Calculated properties

## Cr23C6-type Fe23B6 (Fm-3m)
r2SCAN results
shear modulus μ: 91 GPa
modulus of elasticity in tension: 235 GPa

## Ni4Re2O11 (P321)
r2SCAN+U+rVV10 results
formation energy: -1.43 eV atom⁻¹

## Hg3BeS4 (I-42m)
an optimally tuned hybrid with spin-orbit coupling results
computed band gap: 1.53 eV

## wollastonite (monocalcium silicate) (P-1)
HSE06 results
computed band gap: 6.65 eV

## CsLi2NbS4 (Ama2)
r2SCAN results
formation energy: -1.42 eV atom⁻¹

## GaAlSe3 (P31c)
r2SCAN+rVV10 results
net magnetization: 0.00 μB/atom

## Cs5Ge3 (001) (P1)
r2SCAN results
remark: perhaps lowered by a distortion
surface energy γ: 0.09 J/m2

## W4O13 (P1)
r2SCAN results
average volume per atom: 15.9 Å^3/atom

## Ga2Al4O9 (C2/m)
r2SCAN results
shear modulus μ: 101 GPa
modulus of elasticity in tension: 259 GPa

## Ba31CaTi7SiN32 (P1), (010) surface
r2SCAN results
surface energy γ: 0.62 J/m2

## CsLaTe2 (Cmcm)
r2SCAN+rVV10 results
area-averaged γ of the equilibrium crystal shape (ECS): 0.35 J/m2
fraction of the Wulff shape covered by the predominant {hkl} family: 31 %
Wulff shape flatness: 1.53
particle elongation (Gibbs–Wulff construction): 1.3
sphericity of the equilibrium crystal shape: 0.83
formation energy of a 5-nanometer particle: -1.592 eV atom⁻¹

## Ca3HfSnO7 (Pmc21)
HSE06 results
computed smallest valence-to-conduction band separation at the same k-point: 4.50 eV
computed band gap with SOC: 4.42 eV

## Sr7Mg5Cd12As16 (Cm)
r2SCAN results
average volume per atom: 25.3 Å^3/atom

## Th5Be4Ga2Ge2Si3 (Cmcm)
r2SCAN results
computed band gap: 0.00 eV

## Na2Ta5N8 (P2/m)
r2SCAN results
volumetric mass density: 10.03 g/cc
energy above the convex hull of competing phases: 62 meV/atom
crystal binding energy relative to isolated atoms: 6.49 eV atom⁻¹
total DOS at the Fermi energy: 0.23 per eV per atom

## MnTiN2 (P2/c)
r2SCAN results
formation energy: -1.20 eV atom⁻¹